The (10-11) surface of trigonal RaAs2O6 in P-31m, No. 162 (3.5 Å thick layer) was studied in HSE06 hybrid DFT, where its E_vac − E_CBM equals 2.3 eV. The (110) surface of monoclinic AgP3O8 in C2/m, No. 12 (4.1 Å thick layer) was studied in DFT-LDA, where its E_vac − E_CBM equals 3.9 eV. A selenium-on-bromine substitution in a sheet of cadmium manganese bromide CdMn2Br6 (on 1 of 24 sublattice sites) was studied in DFT (PBEsol), where its E_vac − E_CBM equals 5.5 eV. The (100) surface of orthorhombic magnesium cadmium zinc sulfide Mg2Cd2ZnS5 in Imm2, No. 44 (6.0 Å thick layer) was studied in HSE12s+SOC, where its E_vac − E_CBM equals 3.4 eV. The (11-20) surface of Ga2Al2BAs5 in R3m (7.8 Å film) was studied in r²SCAN+rVV10, where its E_vac − E_CBM equals 4.2 eV. The (001) surface of K2NiF4-type Ca2SiO4 in I4/mmm (5.8 Å film) was studied in HISS, where its E_vac − E_CBM equals 0.7 eV. A (110) film of strontium vanadium oxide Sr2V2O7 (roughly 12 angstroms thick, using the ordered phase's crystallographic axes, outermost oxygen atoms replaced by selenium) was studied in HISS, where its E_vac − E_CBM equals 3.7 eV. The (100) surface of monoclinic calcium yttrium silver sulfide CaYAgS3 in P2_1/m, No. 11 (14.6 Å thick layer) was studied in HISS, where its E_vac − E_CBM equals 4.2 eV. Within r2SCAN meta-GGA, the (010) surface of monoclinic barium thorium copper selenide Ba2ThCu2Se5 in C2/m, No. 12 (4.2 Å thick layer) is found to have an E_vac − E_CBM of 2.5 eV. The (11-20) surface of rhombohedral HgZn2S2Se in R3m, No. 160 (7.9 Å thick layer) was studied in HSE06 hybrid DFT, where its E_vac − E_CBM equals 3.9 eV. Within HSE06 hybrid DFT, a (010) film of rubidium silver niobium sulfide Rb2AgNbS4 (approx. thickness 14 Å, Te instead of the outermost S) is found to have an E_vac − E_CBM of 3.3 eV. A sheet of triclinic barium vanadium fluoride BaV2F12 in P1, No. 1 (2-layer slab) was studied in SG4, where its E_vac − E_CBM equals 6.6 eV.